Simulation summary

monoclinic La5Nb2O12 in C2/m, No. 12, uniaxially strained by +0.75% along [100] by optPBE-vdW => calculated VBM–CBM gap 0.0 eV
tetragonal Ba9Ge4O in I4/m, No. 87, uniaxially strained by +1.5% along [001] by DFT-PBEsol => average volume per atom 35 Å3/atom
normal spinel Mg2TiO4 in Fd-3m by TPSS => calculated VBM–CBM gap 4.5 eV
Nd2InNO3 in I4mm by hybrid DFT (HSE06) => maximum site-projected spin moment 2.846 Bohr magnetons
orthorhombic As2N2OSTh4 in C222, No. 21 by hybrid DFT (HSE06) => average volume per atom 21 Å3/atom
Cu4I3Cl in P-43m, -0.5% biaxial strain in the (001) plane by GLLB-SC => effective mass of electrons 0.21 m_e
monoclinic Hf2PtS2Se4 in Cm, No. 8, uniaxially strained by -1% along [001] by rev-vdW-DF2 => strain energy 0.181 meV atom⁻¹, stress along the uniaxial loading direction (positive for tension) -0.216 GPa
rhombohedral copper indium selenide in R-3m, No. 166 by hybrid DFT (HSE06) => electronic density of states near the Fermi level (within about 0.2 eV) 0.248 states/eV per atom, mean Fermi velocity ⟨vF⟩ 3.830 10⁵ m/s